Calculated properties

zinc-blende AlAs, $\mathrm{V_{Al}}$-$\mathrm{Si_{Al}}$ pair, charge state -2, Cs symmetry / HSE06 at r²SCAN's lattice / average Si–As bond length (4 bonds of the defect Si, 64-site supercell, single k-point) 2.400 Å